## CSnTi3 (P4/mbm, No. 127)
PET-MAD-S 1.6 (machine-learned potential) results
remark: doubtful; without LO-TO splitting
highest phonon wavenumber at q = 0 (without LO–TO splitting): 621 cm-1

## Ga4Sr3 (Immm, No. 71)
PET-OMat-S (machine-learned potential) results
remark: without LO-TO splitting
highest phonon wavenumber at q = 0 (without LO–TO splitting): 179 cm-1

## FeMoTa2 (Fm-3m, No. 225)
EAM (force field) results
remark: without LO-TO splitting
highest phonon wavenumber at q = 0 (without LO–TO splitting): 218 cm-1

## Al2Rh3W (P4/mmm, No. 123)
PET-OMat-S (machine-learned potential) results
remark: without LO-TO splitting
highest phonon wavenumber at q = 0 (without LO–TO splitting): 368 cm-1

## FeRuScTa (F-43m, No. 216)
GGA-PBEsol results
remark: without LO-TO splitting
highest phonon wavenumber at q = 0 (without LO–TO splitting): 279 cm-1

## Se3YZr (P21/m, No. 11)
PET-MAD-S 1.6 (machine-learned potential) results
remark: without LO-TO splitting
highest phonon wavenumber at q = 0 (without LO–TO splitting): 232 cm-1

## Al5Co2Hf (I4/mmm, No. 139)
PET-OMat-S (machine-learned potential) results
remark: without LO-TO splitting
highest phonon wavenumber at q = 0 (without LO–TO splitting): 377 cm-1

## YWO4 (Cmmm)
MACE-MPA-0 (machine-learned potential) results
remark: without LO-TO splitting
highest phonon wavenumber at q = 0 (without LO–TO splitting): 772 cm-1